Calculated properties

- p(2×2) buckled-dimer reconstruction of clean Ge(100), etch step COF2(g) → COF (on 1 Ge) + F (on 1 Ge) (COF2 breaking its C-F bond), supercell cross-section 1.28 nm²: r²SCAN+rVV10 (remark: the saddle covers only a later part of the step) change in surface-normal dipole per cell at the TS vs. the pre-reaction surface (outward positive) -0.31 e Å, partial atomic charge (Hirshfeld) of the reacting C in the transition structure 0.17 e, partial atomic charge (Hirshfeld) of the reacting F in the transition structure -0.18 e
- Si(100)-(2×1), with one OH and one H on each dimer, and every OH on the same side of the row, reaction O-H* + O-SiH3* → (O)2SiH2* + H2 (later ligand exchange; following O-H* + SiH3(NiPr2) → O-SiH3* + HNiPr2; the grafted Si is bonded to one O of the surface), 1.18 nm² cell: r²SCAN+rVV10 (remark: may be largely strain) reaction-induced change in the cell's outward surface dipole, with any gaseous byproduct removed, relative to the surface before the step -0.10 e Å
- hydroxylated wurtzite ZnO(0001) bearing 5.6 bridging OH groups per nm², reaction O-H* + InCl3 → O-InCl2* + HCl (first ligand exchange), slab area 1.08 nm² per cell: r²SCAN+rVV10 (remark: the polar slab has an unscreened field) reaction-induced change in the cell's outward surface dipole, with any gaseous byproduct removed, relative to the surface before the step -0.98 e Å
- bare AlN (11-20) surface, reaction B(C2H5)3(g) → B(C2H5)2* + C2H5* (dissociative adsorption; B(C2H5)2 goes to the N atom and C2H5 to the Al atom) at two bonded surface atoms (bare Al and bare N), slab area 1.07 nm² per cell: r²SCAN+rVV10 out-of-plane dipole moment change per cell from the starting surface to the transition state (outward positive) 0.22 e Å, outward dipole moment change of the cell, from the pre-step surface to the adsorbed products 0.19 e Å